Calculated properties

| Compound | Method | Remark | Result |
|---|---|---|---|
| amorphous B43Al33Si24 oxide | r2SCAN+rVV10 | a learned potential made the glass | mass per unit volume 2.358 g/cm3; Young's modulus of elasticity 61.3 GPa; average number of nearest neighbors per cation 3.73; average bond length d_avg 1.603 Å; ΔE_form -2.82 eV per atom |
| amorphous Si46Al30Ca24 oxide | r2SCAN | a learned potential made the glass | static k value 6.95 |
| amorphous Al0.5Si0.5OxNy (N/(N+O) = 0.47) | r2SCAN with HSE06's shift | a learned potential made the glass | computed optical gap E_opt from Tauc extrapolation 5.22 eV; optical constant n at 633 nm 1.826 |
| amorphous B2O3/P2O5-doped SiO2 (12.4 mol% B2O3 and 5.9 mol% P2O5) | r2SCAN+rVV10 | a learned potential made the glass | mass per unit volume 2.222 g/cm3; Young's modulus of elasticity 58.3 GPa; average number of nearest neighbors per cation 3.84; average bond length d_avg 1.569 Å; ΔE_form -2.80 eV per atom |
| amorphous SiO2-Y2O3-Ta2O5-Al2O3 (21.5 mol% Y2O3, 17.8 mol% Ta2O5 and 8.9 mol% Al2O3, balance SiO2) | a learned potential | - | density (d) 4.641 g/cm3; atomic number density ρ_0 72.14 atoms/nm³; coordination number averaged over all cations 5.207 |
| amorphous Ca70Ti20Mg10 | r2SCAN | a learned potential made the glass | mass per unit volume 1.842 g/cm3; mean coordination number ⟨r⟩ 12.3; average bond length d_avg 3.677 Å; ΔE_form 0.156 eV per atom |
| amorphous B0.3C0.4N0.3 (2.978 g/cc) | r2SCAN+rVV10 | a learned potential made the glass | Young's modulus of elasticity 477 GPa; mean coordination number ⟨r⟩ 3.49; average bond length d_avg 1.512 Å; ΔE_form -0.132 eV per atom; p 9.8 GPa |
| amorphous Fe46Ni41Hf13 | r2SCAN | a learned potential made the glass | mass per unit volume 9.617 g/cm3; mean coordination number ⟨r⟩ 12.5; average bond length d_avg 2.615 Å; ΔE_form -0.0635 eV per atom |
| amorphous S45Ge30Te20Si5 | r2SCAN with HSE06's shift | a learned potential made the glass; this method failed a lab check: Tauc gap, between like materials | computed optical gap E_opt from Tauc extrapolation 0.780 eV |
| amorphous Se62Ge25Ga13 | r2SCAN+rVV10 | a learned potential made the glass | mass per unit volume 4.482 g/cm3; Young's modulus of elasticity 24.5 GPa; mean coordination number ⟨r⟩ 2.87; average bond length d_avg 2.406 Å; ΔE_form -0.325 eV per atom |
| amorphous Ga52In48 oxide | r2SCAN with HSE06's shift | a learned potential made the glass | optical constant n at 633 nm 2.005 |
| amorphous Si0.51Ca0.49OxNy (N/(N+O) = 0.48) | r2SCAN+rVV10 | a learned potential made the glass | mass per unit volume 2.992 g/cm3; Young's modulus of elasticity 113 GPa; average number of nearest neighbors per cation 5.06; average bond length d_avg 2.147 Å; ΔE_form -2.29 eV per atom |
| amorphous Si0.78Zr0.22O2 | r2SCAN+rVV10 | a learned potential made the glass | mass per unit volume 2.850 g/cm3; Young's modulus of elasticity 69.5 GPa; average number of nearest neighbors per cation 4.36; average bond length d_avg 1.748 Å; ΔE_form -3.09 eV per atom |
| amorphous Al45Si38Y12B5 oxynitride with 15% N | r2SCAN with HSE06's shift | a learned potential made the glass | computed optical gap E_opt from Tauc extrapolation 5.52 eV; optical constant n at 633 nm 1.714 |
| amorphous Nb2O5-La2O3-HfO2 (29.1 mol% Nb2O5 and 28.3 mol% La2O3, balance HfO2) | r2SCAN+rVV10 | a learned potential made the glass | mass per unit volume 6.464 g/cm3; Young's modulus of elasticity 89.1 GPa; average number of nearest neighbors per cation 6.47; average bond length d_avg 2.230 Å; ΔE_form -3.44 eV per atom |
| amorphous ZnO-GeO2-HfO2 (23 mol% GeO2 and 17 mol% HfO2, balance ZnO) | r2SCAN+rVV10 | a learned potential made the glass | mass per unit volume 6.165 g/cm3; Young's modulus of elasticity 103 GPa; average number of nearest neighbors per cation 4.65; average bond length d_avg 1.968 Å; ΔE_form -2.08 eV per atom |
| amorphous Zn67W20Ge8Mg5 oxide | r2SCAN+rVV10 | a learned potential made the glass | mass per unit volume 5.700 g/cm3; Young's modulus of elasticity 72.3 GPa; average number of nearest neighbors per cation 4.46; average bond length d_avg 1.937 Å; ΔE_form -1.87 eV per atom |
| amorphous SiO2-Al2O3-Y2O3 (26.7 mol% Al2O3 and 5.3 mol% Y2O3, balance SiO2) | a learned potential | - | density (d) 2.660 g/cm3; atomic number density ρ_0 72.88 atoms/nm³; coordination number averaged over all cations 4.303 |
| amorphous Te88Se7Ge5 | r2SCAN+rVV10 | a learned potential made the glass | mass per unit volume 5.634 g/cm3; Young's modulus of elasticity 19.4 GPa; mean coordination number ⟨r⟩ 2.35; average bond length d_avg 2.796 Å; ΔE_form 0.0995 eV per atom |
| amorphous B40Mo34W16Ti10 | r2SCAN | a learned potential made the glass | mass per unit volume 9.773 g/cm3; average bond length d_avg 2.570 Å; ΔE_form -0.133 eV per atom |
| amorphous Ge50Sb20Te30 | r2SCAN+rVV10 | a learned potential made the glass | mass per unit volume 5.566 g/cm3; Young's modulus of elasticity 36.6 GPa; mean coordination number ⟨r⟩ 3.27; average bond length d_avg 2.653 Å; ΔE_form 0.109 eV per atom |
| amorphous Si0.69Al0.31OxNy (N/(N+O) = 0.12) | r2SCAN with HSE06's shift | a learned potential made the glass | computed optical gap E_opt from Tauc extrapolation 6.04 eV; optical constant n at 633 nm 1.578 |
| amorphous Si0.24B0.2C0.38N0.18 (3.048 g/cc) | r2SCAN | a learned potential made the glass | static k value 12.5 |
| amorphous Si0.79B0.21OxNy (N/(N+O) = 0.45) | r2SCAN+rVV10 | a learned potential made the glass | mass per unit volume 2.555 g/cm3; Young's modulus of elasticity 127 GPa; average number of nearest neighbors per cation 3.78; average bond length d_avg 1.640 Å; ΔE_form -1.93 eV per atom |